Simulation summary

Calculations on the etch step (*O)2SiF2 + H2S(g) → (*O)SiF2(SH) + *OH (H2S breaking the Si-O back bond; once the site has reacted with 1 HF) on amorphous SiO2 with 4.1 OH per nm² (at the Si that starts bonded to F at 1.57, F at 1.58, O at 1.60 and O at 1.61 Å, whose 1.61 Å bond breaks, 1.45 nm² cell) with r²SCAN+rVV10 (remark: not checked against measurements; one patch of a glass that a learned potential made; one site of one small amorphous model; the surface is metastable, as it has a lower form) yield a pre-reaction adsorption energy (negative = favorable) of -0.40 eV, a reaction energy ΔEr (product relative to isolated reactants) of 0.29 eV and a reaction energy E_rxn of product formation at the best site located, referenced to infinitely separated reactants of 0.19 eV.
With r²SCAN, we obtain for a Ga atom (bonded to 4 O at 1.80 to 1.90 Å) in amorphous InGaZnO4 (cooled at 3 K/ps) (defect-free, quenched sample 2) (remark: such values missed their lab check; a learned potential made the glass) a ⁷¹Ga quadrupole coupling constant (C_Q) of -15.1 MHz and a η (EFG) of 0.43.